Computed values

Calculations on a pair made of a vacant oxygen site and aluminum-site hafnium in alpha-aluminum(III) oxide (charge -2, spin 1/2, about C1 symmetry, nucleus: Al with 3 O at 1.92 to 2.08 Å, 2.63 Å from the atom with the most spin) with DD-PBE0 on HSE06 geometries yield a ²⁷Al CQ of -13.0 MHz and an atomic spin population (Voronoi partitioning) of 0.157 electrons.
With PBEsol on HSE06 geometries, we obtain for a pair made of a hydrogen interstitial defect and aluminum-site titanium in wurtzite aluminium nitride (charge -1, spin 1/2, about Cs symmetry, nucleus: Al with 4 N at 1.85 to 1.91 Å, 3.25 Å from the atom with the most spin, mean of 2 alike) a ²⁷Al CQ of -3.21 MHz and an atomic spin population (Voronoi partitioning) of 0.005 electrons.